{"formula": "TiPt3SSe7", "sg": "Pm, monoclinic", "case": "uniaxially strained by +1.6% along [010]", "xc": "r2SCAN+D3(BJ)", "density of states within about 0.4 eV of the Fermi energy [states/eV per atom]": 0.176, "energy relative to the unstrained structure [meV atom⁻¹]": 2.150, "stress along the uniaxial loading direction (positive for tension) [GPa]": 1.980}
{"formula": "cobalt nickel silicide (Co3NiSi8)", "sg": "Cmmm, orthorhombic", "case": "uniaxially strained by +1% along [010]", "xc": "PBEsol", "density of states within about 0.4 eV of the Fermi energy [states/eV per atom]": 0.259, "energy relative to the unstrained structure [meV atom⁻¹]": 0.493, "stress along the uniaxial loading direction (positive for tension) [GPa]": 1.371}
{"formula": "CuH4GaO4", "sg": "P2/m", "xc": "PBE+D3(BJ)", "remark": "doubtful", "density of states within about 0.2 eV of the Fermi energy [states/eV per atom]": 0.133}
{"formula": "Sb4GaVS10", "sg": "Cm, monoclinic", "xc": "PBE", "d_avg (S site to first-shell neighbours) [Å]": 2.452}
{"formula": "intermetallic LaCeCu2Sn2", "sg": "P-3m1, trigonal", "case": "(11-20) biaxial strain, ε = +1.5%", "xc": "PBE", "maximum site-projected spin moment [μB]": 0.680, "energy relative to the unstrained structure [meV atom⁻¹]": 4.068, "mean in-plane stress σ∥ (positive = tensile) [GPa]": 1.693}
{"formula": "Ge3Si", "sg": "P3m1, trigonal", "case": "uniaxially strained by -2.4% along [1-100]", "xc": "PET-OMAD-S (machine-learned potential)", "energy relative to the unstrained structure [meV atom⁻¹]": 4.516, "stress along the uniaxial loading direction (positive for tension) [GPa]": -2.741}
{"formula": "intermetallic Pd2Na", "sg": "P63/mmc, hexagonal", "xc": "PBEsol", "remark": "doubtful: it includes the strain energy of another functional's geometry", "ΔEf [eV per atom]": -0.07}
{"formula": "indium gold aluminum phosphide (InAuAl2P4)", "sg": "Pmm2, orthorhombic", "xc": "PET-OMAD-S (machine-learned potential)", "G_VRH [GPa]": 15.31, "VRH-averaged elastic modulus E [GPa]": 43.22}
{"formula": "indium gallium aluminum phosphide (InGaAl2P4)", "sg": "P3m1, trigonal", "xc": "GFN1-xTB (tight binding)", "remark": "without LO-TO splitting", "maximum zone-center phonon frequency (no LO-TO splitting) [cm^-1]": 393}
{"formula": "Ti5Te2Se2", "sg": "C2/m, monoclinic", "case": "(100) biaxial strain, ε = -3.6%", "xc": "PBEsol", "calculated Eg [eV]": 0.00}
{"formula": "yttrium gallium nitride (YGaN2)", "sg": "P3m1, trigonal", "case": "(0001)-plane biaxial strain: +2.4%, cell clamped out of plane", "xc": "HSE06", "calculated Eg (direct) [eV]": 1.896}
{"formula": "In2Ga2SSe3", "sg": "P3m1, trigonal", "case": "-3% axial strain along [11-20] at fixed cross-section", "xc": "SevenNet-0+D3(BJ) (machine-learned potential)", "remark": "without LO-TO splitting", "maximum zone-center phonon frequency (no LO-TO splitting) [cm^-1]": 276}
{"formula": "scandium indium gallium oxide (ScIn2GaO6)", "sg": "R3, rhombohedral", "case": "(0001) biaxial strain, ε = +0.75%", "xc": "PBEsol", "electron band mass [mₑ]": 0.27}
{"formula": "BiSbTe3", "case": "nanosheet, uniaxial strain εyy = +0.75%, y in-plane and ⊥ shortest lattice vector", "xc": "PBEsol", "electron affinity (EA) [eV]": 4.43}
{"formula": "potassium platinum fluoride (K2PtF4)", "sg": "Fmmm, orthorhombic", "xc": "PBEsol", "mass density [g/cm³]": 4.665, "mean nearest-neighbour (NN) spacing [Å]": 2.230, "a-axis lattice constant [Å]": 6.295, "length of lattice vector b [Å]": 6.340, "c lattice constant [Å]": 12.46, "average nearest-neighbor distance at the 6-coordinate Pt site [Å]": 2.164}
{"formula": "barium yttrium iron oxide (BaY2FeO5)", "sg": "Immm, orthorhombic", "xc": "LDA+U", "magnetization M [μ_B/atom]": 0.44}
{"formula": "Ga2AlNAs2", "sg": "Pm, monoclinic", "xc": "MACE-MPA-0 (machine-learned potential)", "cell volume per atom [Å³ per atom]": 18.8}
{"formula": "4H-SiC", "case": "(0001) biaxial strain, ε = -1.5%", "xc": "HSE06@PBE", "calculated Eg [eV]": 3.05, "experiment": "unstrained SiC (4H, P63mc): band gap = 3.26 eV (below 5 K)"}
{"formula": "LaRh2B2C", "sg": "I4/mmm, tetragonal", "xc": "PBE", "density of states within about 0.2 eV of the Fermi energy [states/eV per atom]": 0.379, "direction-averaged ωp [eV]": 4.327, "free-carrier plasma energy in the ab plane [eV]": 4.652, "free-carrier plasma energy in the c direction [eV]": 3.587, "ρ0λ averaged over transport directions [10⁻¹⁶ Ω m²]": 14.25, "ρ0λ within the basal plane [10⁻¹⁶ Ω m²]": 12.53}
{"formula": "aluminum niobium oxide (AlNbO4)", "sg": "Pnc2, orthorhombic", "case": "(100) biaxial strain, ε = -2.25%", "xc": "r2SCAN", "softest optical mode frequency at q = 0 (negative if unstable) [cm^-1]": 150.2}
{"formula": "SiGe", "sg": "Cm, monoclinic", "case": "uniaxially strained by +3% along [100]", "xc": "GFN1-xTB (tight binding)", "cell volume per atom [Å³ per atom]": 23.5}
{"formula": "LaYAl2O6", "sg": "I-42m", "case": "-1.5% uniaxial strain along [001]", "xc": "MACE-MPA-0 (machine-learned potential)", "energy relative to the unstrained structure [meV atom⁻¹]": 2.119, "stress along the uniaxial loading direction (positive for tension) [GPa]": -4.231}
{"formula": "intermetallic AuPdSn2", "sg": "P-3m1, trigonal", "xc": "PET-OMAD-S (machine-learned potential)", "cell volume per atom [Å³ per atom]": 20.9}
{"formula": "Al3P2As", "sg": "Imm2, orthorhombic", "xc": "PBE+D3", "calculated Eg [eV]": 1.46}
{"formula": "GeSi5C2", "sg": "R3m, rhombohedral", "xc": "LAK", "density of states within about 0.2 eV of the Fermi energy [states/eV per atom]": 0.213}
{"formula": "rutile TiO2", "sg": "P42/mnm, tetragonal", "xc": "r2SCAN", "remark": "doubtful: it includes the strain energy of another functional's geometry", "relative total energy (Pnma phase taken as zero) [meV atom⁻¹]": -63.26}
{"formula": "HfGeO4", "sg": "P-421m, tetragonal", "xc": "PBEsol", "reciprocal of the direction-averaged inverse hole effective mass [mₑ]": 1.873, "G_VRH [GPa]": 115.7, "VRH-averaged elastic modulus E [GPa]": 296.0, "elastic stiffness c11 [GPa]": 288.9, "elastic stiffness c12 [GPa]": 181.7}
{"formula": "tin hafnium titanium oxide (Sn2HfTiO6)", "sg": "Amm2, orthorhombic", "case": "uniaxially strained by +2.4% along [001]", "xc": "PBEsol", "calculated Eg [eV]": 1.96}
{"formula": "defect chalcopyrite ZnGa2Te4", "sg": "I-4, tetragonal", "xc": "PBE", "reciprocal of the direction-averaged inverse hole effective mass [mₑ]": 0.208}
{"formula": "gold copper oxide (Au3Cu5O4)", "sg": "C2, monoclinic", "xc": "PBEsol", "mass density [g/cm³]": 9.456, "mean nearest-neighbour (NN) spacing [Å]": 1.882, "a-axis lattice constant [Å]": 6.019, "length of lattice vector b [Å]": 6.349, "c lattice constant [Å]": 8.947, "interaxial angle β in the conventional cell [degrees]": 92.33}
{"formula": "lanthanum scandium indium nitride (LaSc2In2N5)", "sg": "R3m, rhombohedral", "case": "at the lattice parameters of YSc2In2N5", "xc": "PBE", "electron band mass [mₑ]": 0.66}
{"formula": "2H-GaAs", "xc": "MACE-MPA-0+D3(BJ) (machine-learned potential)", "softest optical mode frequency at q = 0 (negative if unstable) [cm^-1]": 67.71}